DFT results

Crystal; Space group; Theory; Result
CuCrF5; C2/c; r2SCAN; "largest site-resolved magnetic moment 2.33 μ_B; magnetization 0.00 T; energetic preference for ferromagnetism over the lowest-lying alternative ordering -30 meV per magnetic atom"
Ba2NiIrO6; Fm-3m; r2SCAN+U; E_form -2.00 eV per atom
Cd3Mn2O5; R-3m; HSE06; electronic band gap at the HSE06 level 0.67 eV
CaCo(TeO3)2; P21/c; r2SCAN+U; "largest site-resolved magnetic moment 2.62 μ_B; magnetization 0.00 T; energetic preference for ferromagnetism over the lowest-lying alternative ordering -10.8 meV per magnetic atom"
xenotime-type LuAsO4; -; r2SCAN; "D_calc 6.86 g/cm³; ΔE vs. competing phases -210 meV atom⁻¹; atomisation energy per atom 5.63 eV per atom"
Lu2RuC2; Pnma; PBE; total magnetic moment per atom 0.00 Bohr magnetons per atom
HfNI; Pmmn; HSE06; calculated minimum direct band gap 2.63 eV
KAlO2; P212121; r2SCAN; calculated band gap 4.92 eV
CuIrS3; Pmma; r2SCAN; volume per atom 16.9 Å^3/atom
Cs2RbCl3; P4/mmm; DD-r2SCANH with spin-orbit coupling; DD-r2SCANH minimum direct gap minus fundamental gap 0.00 eV
LuAgCu4S4; P2/c; HSE06; total magnetic moment per atom 0.00 Bohr magnetons per atom
FeThI4Br2; C2/m; r2SCAN+U; "largest site-resolved magnetic moment 3.60 μ_B; magnetization 0.00 T; energetic preference for ferromagnetism over the lowest-lying alternative ordering -1 meV per magnetic atom"